Calculated properties

| compound | space group | method | bulk modulus [GPa] |
|---|---|---|---|
| TaW₃ | #71 | r²SCAN | 290 |
| W7Mo24Pt | Fm-3m | GGA-PBEsol | 290 |
| C₄N₃Ti₈ | #12 | r²SCAN | 250 |
| OsTa₂Tc | #225 | r²SCAN | 294 |
| Fe₁₅MnP₆₄ | #5 | r²SCAN | 146 |
| Bi₃Ni | #204 | r2SCAN+rVV10 | 71 |
| BaNNbO₂ | #123 | r2SCAN+rVV10 | 196 |
| Be₃Cd₄P₁₆RuSn₈ | #82 | r²SCAN | 71 |